Calculated properties

RPBE predicts that a Si dangling bond (backed by two Si and one Ge, a centre of the Pb family) near the interface of SiO2 on Si0.5Ge0.5(001) strained to Si (0.9 Å into the Si0.5Ge0.5 from interface 1, total charge 0, reaction: Si• + H2 → Si-H + H) (remark: one path at one site in one model; the released atom ends up bonded, not free; the same calculation in HSE06 missed its lab check) has an energy of the transition state with respect to the neutral dangling bond plus free H2 of 1.62 eV and a ΔE of reaction, isolated reactants to isolated products of 1.35 eV.
HISS predicts that a Si DB backed by three Si atoms near the Si(001)/SiO2 interface (0.7 Å into the Si from interface 2, total charge 0, reaction: Si• + H2 → Si-H + H) (remark: one path at one site in one model; the released atom ends up bonded, not free; an end point may not be fully relaxed; more than one step, with one saddle converged; the same calculation in HSE06 missed its lab check) has an energy of the transition state with respect to the neutral dangling bond plus free H2 of 1.17 eV.
LC-ωPBE gives an N dangling bond with three Ga back bonds close to the interface of Al2O3 on (0001) GaN (1.1 Å into the GaN from interface 2, the N face, (000-1), of GaN against Al2O3, total charge 0, reaction: N• + H2 → N-H + H) (remark: one path at one site in one model; the released atom ends up bonded, not free; a doubtful saddle; no saddle lies above both ends; not checked against measurements) an energy of the transition state with respect to the neutral dangling bond plus free H2 of 0.71 eV.
RPBE predicts that a C dangling bond (backed by three Si) near the interface of SiO2 on the polar faces of 4H-SiC (0.8 Å into the 4H-SiC from interface 2, the C face, (000-1), of 4H-SiC against SiO2, total charge 0, reaction: C• + H2 → C-H + H) (remark: one path at one site in one model; the H2 is bound to the site; the released atom ends up bonded, not free; no saddle lies above both ends; the same calculation in HSE06 missed its lab check) has an energy of the transition state with respect to the neutral dangling bond plus free H2 of 1.52 eV.